Calculated properties

rhombohedral In5Sb4Bi in R3m, (11-20) surface plane, film 9.3 angstroms in thickness | SevenNet-l3i5 (machine-learned potential) | surface energy 0.26 J/m²
CuPt-ordered GaAlAs2, (11-20) surface plane, film 10.2 angstroms in thickness | PET-OMat-S (machine-learned potential) | surface energy 0.63 J/m²
rock-salt PbSe in Fm-3m, (110) surface plane, film 13.1 angstroms in thickness | LDA | surface energy 0.49 J/m²
hexagonal LuS in P6_3/mmc, (10-10) surface plane, film 18.8 angstroms in thickness | r2SCAN | surface energy 0.97 J/m²